Simulation summary

* amorphous-phase InGaZnO4, O atom (neighbours Ga at 1.91 Å (which has 4 O), Ga at 1.96 Å (5 O), Ga at 1.97 Å (3 O), In at 2.47 Å (6 O); 3.25 Å from the defect) at an O vacancy (charge 0; the missing O was bonded to 1 Ga and 3 Zn; nearest metals Ga at 1.5 Å, Zn at 1.5 Å, Zn at 2.6 Å, Zn at 2.7 Å and Ga at 3.6 Å): r²SCAN (remark: such values missed their lab check; a learned potential made the glass) ¹⁷O quadrupolar coupling constant C_Q -2.64 MHz, quadrupolar asymmetry 0.88